Calculations on Cl₁ on bare wurtzite ZnO(10-10) with r2SCAN+rVV10 (remark: may depend on the cell and k-mesh) yield a closest Zn separation at the diffusion saddle point (lowest-barrier hop) of 2.17 Å, a transition-state height above the clean surface's topmost atom, for the lowest-barrier hop of 2.09 Å, a Bader charge in the transition state (TS) of the easiest hop of -0.60 e and an absolute value of the Hirshfeld-projected spin moment on the adatom, easiest-hop TS of 0.09 μB.

Calculations on a single S atom adsorbed on Zn(0001) with r2SCAN+rVV10 yield a nearest Zn neighbor distance at the minimum-energy binding site of 2.28 Å, an adatom z coordinate at its ground-state site, with the clean surface's topmost atom at z = 0 of 1.96 Å, a QTAIM (Bader) charge at the minimum-energy site of -0.84 e, an absolute Hirshfeld spin moment of the adatom at its most stable site of 0.00 μB and a hcp-hollow energy minus fcc-hollow energy of -0.076 eV.